Task: estimate the r2SCAN on r2SCAN+rVV10 geometries result for intact adsorbed 1,2,4-triazole on amorphous SiO2 with 4.1 OH per nm² (coverage 0.69 per nm²) (remark: one small patch, and a learned potential made the glass; the surface is metastable, as it has a lower form).
Answer: vacuum level (VL) shift due to the adsorbate, referenced to the adsorbate-free surface -0.13 eV